Ac2Pa2O7 (space group Fd-3m) by HSE06 -> calculated electronic band gap 1.04 eV
BaCuPuO5 (space group C2/c) by r2SCAN -> magnetization 0.093 T, spin polarization P at the Fermi energy 100 %